Computed values

the gas-phase dissociation Co(CO)2(NO)(PMe3)⁺ → Co(CO)(NO)(PMe3)⁺ + CO | ωB97M-V//ωB97X-D3(BJ) (remark: not checked against measurements; far from the other functionals; spin-contaminated) | dissociation energy at 0 K 0.85 eV
gas-phase dissociation PdF(hfac)⁺ → Pd(hfac)⁺ + F, hfac: hexafluoroacetylacetonato | ωB97M-V//ωB97X-D3(BJ) (remark: not checked against measurements) | dissociation energy at 0 K 2.12 eV
gas-phase dissociation Y(OH)(OiPr)2⁻ → Y(OiPr)2 + OH⁻ | ωB97M-V//ωB97X-D3(BJ) (remark: not checked against measurements) | dissociation energy at 0 K 3.95 eV
gas-phase dissociation VPhCl3⁺ → VPhCl2⁺ (rearranged) + Cl | ωB97M-V//ωB97X-D3(BJ) (remark: not checked against measurements) | dissociation energy at 0 K 2.78 eV
gas-phase dissociation MnCp(CO)2(PH3)⁺ → Mn(CO)2(PH3) + Cp⁺ | ωB97M-V//ωB97X-D3(BJ) (remark: not checked against measurements; the double hybrid and the other functionals disagree) | dissociation energy at 0 K 6.12 eV